First-principles data

one added water molecule (whole or as two hydroxyls) in amorphous InGaZnO4 (cooled at 270 K/ps) / HSE06 hybrid DFT (remark: a learned potential made the glass; not checked against measurements, and a related check on crystals missed) / standard deviation over sites beside voids of the energy as two hydroxyls less that as the whole molecule 0.41 eV
aminated m-HfO2(001) surface with bridging NH2 and bridging OH coverages of 3.8 and 3.8 nm⁻², respectively, surface Hf atom (bonded to 5 O and N, and to S of the adsorbate; 1.2 Å below the adsorbate-free surface's top heavy atom) beside intact adsorbed EtSH, coverage = 0.95/nm2 / HSE06 ΔSCF on r2SCAN+rVV10 geometries (remark: its lab check passed, but had no case like this; the surface is metastable, as it has a lower form; less sure for a transition metal in a compound) / core-level Hf 4f7/2 binding-energy shift (relative to the substrate's own line) -0.20 eV